crystal & symmetry & system & method & remark & N(E) within ~0.4 eV of EF [states/eV per atom] \\
\hline
Sn2Si4CGe5 & R3 & - & r2SCAN meta-GGA & - & 0.101 \\
GaScMg & P31m & - & DFT-LDA & - & 0.467 \\
InAu2Mg3 & Pmc21 & Zn_{In} defect, substituted fraction x = 1/4 & DFT (PBEsol) & - & 0.294 \\
Mg2Au9Zn & P4/mmm & - & HSE06 hybrid DFT & doubtful & 0.228 \\